Computed values

With r2SCAN, we obtain for interstitial hydrogen in amorphous indium gallium zinc oxide (In:Ga:Zn = 2:3:1) (remark: a learned potential made the glass; not checked against measurements; leaves out levels buried in the valence band; some of its traps are shallow in r2SCAN, and may ionise in a larger cell) a standard deviation over sites of the filled Kohn-Sham defect level (charge -1, as a hydroxyl beside two trapped electrons) of 0.44 eV.
With HSE06, we obtain for O vacancy in amorphous In–Ga–Zn–O with a cation ratio In:Ga:Zn of 1:4:1 (remark: a learned potential made the glass; probably too shallow; leaves out levels buried in the valence band; some of its traps are shallow in r2SCAN, and may ionise in a larger cell) a SD over sites of the filled KS defect level, q = 0 of 0.41 eV.
With HSE06, we obtain for interstitial H in amorphous In-Zn oxide (In:Zn = 5:1) (remark: a learned potential made the glass; not checked against measurements; leaves out levels buried in the valence band; some of its traps are shallow in r2SCAN, and may ionise in a larger cell) a standard deviation over sites of the filled Kohn-Sham defect level (charge -1, as a hydroxyl beside two trapped electrons) of 0.29 eV.
With HSE06 (relaxed in HSE06), we obtain for H_O (one H on an O site) in amorphous In-Ga-Zn oxide with In:Ga:Zn = 3:1:1 (remark: a learned potential made the glass; not checked against measurements; leaves out levels buried in the valence band; some of its traps are shallow in r2SCAN, and may ionise in a larger cell) a SD over sites of the filled KS defect level, q = -1 of 0.30 eV.
Calculations on O vacancy in amorphous In–Ga–Zn–O with a cation ratio In:Ga:Zn of 5:1:6 with HSE06 (remark: a learned potential made the glass; probably too shallow; leaves out levels buried in the valence band; some of its traps are shallow in r2SCAN, and may ionise in a larger cell) yield a SD over sites of the filled KS defect level, q = 0 of 0.39 eV.
With r2SCAN, we obtain for an O vacancy in amorphous In-Zn oxide (In:Zn = 1:2) (remark: a learned potential made the glass; probably too shallow; leaves out levels buried in the valence band; some of its traps are shallow in r2SCAN, and may ionise in a larger cell) a SD over sites of the filled KS defect level, q = 0 of 0.27 eV.
Calculations on interstitial hydrogen in amorphous indium gallium zinc oxide (In:Ga:Zn = 1:1:2) with HISS (remark: a learned potential made the glass; not checked against measurements; leaves out levels buried in the valence band; some of its traps are shallow in r2SCAN, and may ionise in a larger cell) yield a standard deviation over sites of the filled Kohn-Sham defect level (charge -1, as a hydroxyl beside two trapped electrons) of 0.51 eV.
With HSE06 (relaxed in HSE06), we obtain for one hydrogen atom at an oxygen vacancy site in amorphous InGaZnO₄ with a low density of 5.53 g/cm³ (remark: a learned potential made the glass; not checked against measurements; leaves out levels buried in the valence band; some of its traps are shallow in r2SCAN, and may ionise in a larger cell) a SD over sites of the filled KS defect level, q = -1 of 0.37 eV.